First-principles data

r2SCAN meta-GGA run on a-InGaO (In:Ga = 1:5), O atom (bonded to 3 Ga; 3.06 Å from the defect) at an O vacancy (charge 0; the missing O was bonded to 1 In and 2 Ga; nearest metals Ga at 1.5 Å, In at 1.8 Å, Ga at 2.3 Å, Ga at 3.2 Å and Ga at 3.4 Å) (remark: not checked against measurements; a learned potential made the glass; with the core hole its sign may differ) finished: initial-state O 1s core-level binding energy shift relative to the O average in the defect-free film = 0.38 eV, O 1s BE shift (initial state only, same atom, defective minus pristine) = 0.21 eV
r2SCAN meta-GGA run on oxygen interstitial defect in a-Ga-Zn-O, Ga/Zn = 2/1, at a site where it rests at charge 0 as a peroxide ion, with O bonded to Ga at 1.90 Å, and O bonded to Zn at 2.05 Å, Zn at 2.08 Å, Ga at 2.19 Å, Fermi level at the conduction band minimum, against ½O2 (remark: a learned potential made the glass; not checked against measurements, and a related check on crystals missed; one site in one model) finished: defect formation energy E^f[X^q] for q = 0 = 0.63 eV
r²SCAN with semicore states run on a-GaZnO (Ga:Zn = 5:1), O atom (bonded to 1 Ga and 2 Zn at 1.83 to 1.94 Å), defect-free, quenched sample 5 (remark: such values missed their lab check; a learned potential made the glass) finished: nuclear quadrupole coupling constant C_Q of ¹⁷O = 4.60 MHz
optB88-vdW//rev-vdW-DF2 run on the reaction Al(acac)Cl2* → AlCl2* + acac* on Al-terminated NiAl(100), acac: acetylacetonate (remark: the same calculation in rev-vdW-DF2 missed its lab check; DFT didn't follow the whole path) finished: transition-state energy referenced to the vapour-phase reactant = -2.79 eV
r²SCAN + one-dimensional multiphonon theory with HSE06 coupling run on α-Ge, defect pair of substitutional P and substitutional P, net spin 1 μB at charge +1 and 0 μB at charge 0 (remark: the pair isn't bound at some charges; from an extrapolated curve; other routes probably dominate; depends on where the coupling is taken; such values missed their lab check badly, and real capture can be far faster) finished: direct multiphonon hole capture cross-section at 300 K, charge state 0 = 5.9e-21 cm²
rev-vdW-DF2 run on W(100) with subsurface interstitial B, 1.2 B atoms/nm², most stable site 2.15 to 4.3 Å deep finished: signed vertical distance of B above the clean slab's top atoms = -4.52 Å, B–W nearest-neighbour distance = 1.99 Å, Bader effective charge of B = -1.08 e
r2SCAN meta-GGA run on CuAl2 (space group I4/mcm), free-standing 1.12 nm thick (101) film, 18 atomic layers, both faces Al-terminated and cut 0.34 Å above the next Cu layer, with 4.3 N atoms/nm² adsorbed in an ordered layer on the top face (remark: partly reconstructed from the ideal cut) finished: DOS(EF) normalised by the number of atoms in the conductor = 0.350 states/(eV atom)
r2SCAN meta-GGA run on amorphous multicomponent oxide with In, Ga and Zn cations in a mole ratio of 1:3:2, H atom (neighbours Ga at 1.67 Å (which has 4 O), In at 2.12 Å (4 O); nearest O at 2.55 and 2.66 Å) at an O vacancy holding one H (charge 0; as H on metal; the missing O was bonded to 1 In and 2 Ga; nearest metals Ga at 1.7 Å, In at 2.2 Å, Ga at 2.8 Å, Ga at 2.8 Å and Ga at 3.3 Å) (remark: not checked against measurements; a learned potential made the glass; this form is never the stable one in HSE06) finished: ¹H isotropic hyperfine parameter a = 8.7 MHz, ¹H A-tensor principal value (smallest by absolute value) = 6.6 MHz, A_mid(¹H) (hyperfine principal value of intermediate magnitude) = 6.7 MHz, strongest principal hyperfine coupling to the hydrogen-1 nucleus = 12.7 MHz
PBEsol on HSE06 geometries run on zincite (ZnO), defect pair of a S-on-O substitution and a S-on-O substitution, charge +1, spin 1/2, about Cs symmetry, nucleus: S with 4 Zn at 2.27 to 2.34 Å, part of the defect and with the most spin, mean of 2 alike (remark: this charge is never the stable one) finished: ³³S nuclear quadrupole coupling constant = -12.0 MHz, site spin magnetisation (Voronoi-cell integration) = 0.239 electrons
ωB97M-V/C-PCM//B3LYP-D4 run on Ge(GeH3)(OH)2-GeH3 + HF reaction in water (Ge-Ge cleavage, Ge cluster model), 4 further explicit waters, etchant at 1 mol/L, associative path (remark: this method missed its lab check; the change with temperature is unreliable; ωB97M-V's barriers for Ge and SiGe are far above those from measured etch rates) finished: log10(k_Eyring/s⁻¹) per bond at 80 °C with 1 mol/L etchant = -9.4
r²SCAN+rVV10 run on W in place of Si at the coincident-lattice interface between the Si-terminated (111) face of CoSi2 and a graphene bilayer, one solute atom per 1.10 nm², matched at 3:7 surface cells, rotated by 10.9°, graphene strained by 0.1% and 0.1% (remark: not checked against measurements; an idealized interface, with no sites tried inside the graphene) finished: free-surface segregation energy from a substitutional site in bulk CoSi2 (negative if bound), solute on the CoSi2 fracture surface = -0.24 eV
r²SCAN+rVV10 run on cobalt-doped ZnO, rocksalt phase, doping level 4.17% of cation sites, stress-free, one quasi-random Zn46Co2O48 cell finished: average effective coordination number of Zn = 6.0, average first-shell bond length of Zn = 2.126 Å, average effective coordination number of Co = 6.0, average first-shell bond length of Co = 2.125 Å, average effective coordination number of O = 6.0, average first-shell bond length of O = 2.126 Å